Calculated properties

formula; symmetry; system; theory; remark; result; measured
ordered K0.25Rb0.75SrBi; I4mm; biaxially strained by +2.4% in the (001) plane; DFT (PBEsol); without LO-TO splitting; highest zone-center phonon 140 cm-1; -
TaTi3C2N2; P-6m2; -; DFT (PBEsol); -; "lowest optical phonon at the zone centre (negative if imaginary) 107.8 cm⁻¹; resistivity from phonons at 300 K (in the basal plane) 38.55 μΩ cm; resistivity from phonons at 300 K (along c) 23.74 μΩ cm; electron-phonon coupling constant λ 0.590; electrons' mean free path at 300 K 4.711 nm"; -
Cd2SiO4 (cadmium orthosilicate); I-42m; -; DFT (r2SCAN); -; static dielectric constant 7; -
L12 Mn3Ge; -; ε_[001] = -1.2%, uniaxial; hybrid DFT (HSE06); -; magnetic moment 3.2 μB/atom; unstrained Mn3Ge (D0_22, I4/mmm): saturation moment per atom 0.23 μB (298 K, composition Mn3.4Ge)
RbFeSe2; C2/c; biaxially strained by +0.8% in the (010) plane; DFT (r2SCAN); -; magnetic moment 0.0 μB/atom; -
MgZn2In2O6; R3m; -; MACE-MPA-0 (machine-learned potential); -; bulk modulus 123 GPa; -
ordered TiSi0.5Ge1.5; C2; -; hybrid DFT (HSE06); -; density of states within about 0.2 eV of the Fermi level 0.286 states/eV per atom; -
Rb2MgI3Cl; Immm; -; DFT (PBEsol); -; electron effective mass 0.39 m_e; -
HfTaZrSi6; P2; lattice fixed to that of HfTaVSi6; DFT (r2SCAN); -; resistivity at 300 K 11 μΩ cm; -
SrGdO4; Cm; -; DFT (PBEsol); -; "transverse speed of sound in a polycrystal 2.238 km/s; elastic Debye temperature 305.0 K"; -
Sb3O4Br; P4/mmm; -; PBEsol+D3; without LO-TO splitting; highest zone-center phonon 506 cm-1; -
AuPd2Sn; I-4m2; -; DFT (PBEsol); -; lowest optical phonon at the zone centre (negative if imaginary) 75.85 cm⁻¹; -